hexagonal WN(11-20) surface [P-6m2], film thickness 8.5 Å by DFT (PBEsol) → workfunction 4.56 eV; vs expt.: WN (phase not stated): work function = 5 eV
NbScS₄ [P2/m], two-dimensional structure, 3L by DFT (PBEsol) → workfunction 6.15 eV
TiSi, (010) surface slab, thickness: approx. 8 Å by DFT (PBEsol) → workfunction 3.65 eV
Al₄CuRu(100) surface [P4/nmm], film thickness 6.2 Å by PBE+rVV10L → workfunction 4.38 eV
WNbS₄ [Cm], two-dimensional structure, 3L by r2SCAN+rVV10 → workfunction 6.12 eV
VO2(B) [C2/m], (100) surface, 5.7 Å film by DFT (PBE) → workfunction 5.09 eV; vs expt.: VO2 (P21/c): work function = 4.81 eV
TaNb2N3, (10-10) film, about 7 Å thick ({11-20} on the underlying hexagonal axes), with As for the outermost N by HSEsol (remark: doubtful: this k-mesh is coarse for a metal) → workfunction 4.34 eV
Fe [Fm-3m], (111) surface, 7.9 Å film by DFT (r2SCAN) (remark: doubtful) → workfunction 5.17 eV; vs expt.: Fe (bcc, Im-3m): work function = 4.81 eV (single crystal, (111) face, photoemission)
Fe₆LiGe₄(0001) surface [R-3m], film thickness 12.7 Å by DFT (PBEsol) → workfunction 4.90 eV
CoP [Pnma], (001) surface, 8.2 Å film by revPBE → workfunction 4.98 eV
MnP-type PdSi(010) surface, film thickness 5.2 Å by DFT (r2SCAN) → workfunction 4.62 eV
GeSiC₂(11-20) surface [R3m], film thickness 6.3 Å by DFT (PBE) → workfunction 4.72 eV
Ti₂Hf₃N₅(100) surface [C2/m], film thickness 18.2 Å by DFT (PBE) → workfunction 4.10 eV
Si₂CGe(11-20) surface [P3m1], film thickness 5.1 Å by DFT (PBEsol) → workfunction 4.98 eV
PdPtSi₂(010) surface [Pmc2₁], film thickness 6.0 Å by DFT (r2SCAN) → workfunction 4.89 eV
BiIn₂(11-20) surface [P-6m2], film thickness 5.4 Å by DFT (r2SCAN) → workfunction 4.00 eV
WVS₂Se₂, two-dimensional structure by vdW-DF2 (remark: doubtful) → workfunction 5.90 eV
VWS₄ [Pmmn], two-dimensional structure, 2L by optB88-vdW → workfunction 5.96 eV
Fe₂Mn(001) surface [Fmmm], film thickness 6.0 Å by DFT (PBE) → workfunction 4.81 eV
TiKSe₂(11-20) surface [R3m], film thickness 7.5 Å by DFT (LDA) → workfunction 2.52 eV
InGaSe3 [R3m], sheet, 2 layers by DFT (LDA) (remark: doubtful) → workfunction 6.33 eV
CoFe(110) surface [Pm-3m], film thickness 5.9 Å by DFT (PBEsol) → workfunction 4.96 eV
SbTaSe₄ [Cm], two-dimensional structure, 1-layer slab by DFT (LDA) → workfunction 5.70 eV
L11 NiCu [R-3m], (11-20) surface, 6.2 Å film by DFT (PBEsol) → workfunction 4.61 eV